Calculated properties

Crystal	Case	Method	Remark	Result
silanol-terminated (101) alpha-cristobalite SiO2 with 4.9 Q³ Si-OH sites per nm²	ordered monolayer of the silanetriol C7H10O3Si (O-H* + R-Si(OH)3 → O-Si(OH)2R* + H2O, R = benzyl)	r2SCAN+rVV10 on rev-vdW-DF2 geometries	this kind of calculation missed its lab check; the silanes aren't cross-linked	packing density with the lowest energy per molecule (out of 2.45 and 4.9) 2.45 molecules/nm²
bare Co(0001) slab	surface Co atom (bonded to 9 Co, and to Cl of the adsorbate; 0.1 Å above the adsorbate-free surface's top heavy atom; one of 6 alike) beside reacted MoCl5 (split into Cl4Mo (on Co) and Cl (on Co)), coverage 1.19 per nm²	r2SCAN on r2SCAN+rVV10 geometries	other products may be lower	Bader charge of Co (ground state) 0.15 e; Bader charge of Co (with the core hole, counting its charge) 0.02 e; local spin moment of Co (ground state) 1.89 μB; local spin moment of Co (with the core hole) 0.55 μB
amorphous oxide of Ga and Zn in the atomic ratio 1:5	Zn atom (neighbours O at 1.90, 1.93 and 2.00 Å; nearest metal Zn at 2.62 Å; 1.88 Å from the defect) at an O vacancy holding one H (charge 0; as H on metal; the missing O was bonded to 4 Zn; nearest metals Zn at 1.9 Å, Zn at 1.9 Å, Zn at 1.9 Å, Zn at 2.7 Å and Zn at 2.9 Å)	LAK on r2SCAN geometries	a learned potential made the glass; it may ionize in a larger cell; this form is never the stable one in HSE06	net s spin on the atom (in its PAW sphere) 0.051 electrons; net p spin on the atom (in its PAW sphere) 0.054 electrons; net d spin on the atom (in its PAW sphere) 0.012 electrons
freestanding (101)-oriented HfO2 thin film 8 cation layers thick, cut from the ferroelectric orthorhombic Pca2_1 phase	polar axis c, with 1 × (O replaced by N on the positive face and H⁺ added on the negative face) per 36 Å² cell	one-shot HSE06 on r2SCAN+rVV10 orbitals and geometries	not checked against measurements; sensitive to the arrangement of H; the k-mesh can miss a band edge	electron affinity (from the bulk band edge, polarization's positive face) 1.43 eV; electron affinity (from the bulk band edge, polarization's negative face) 0.68 eV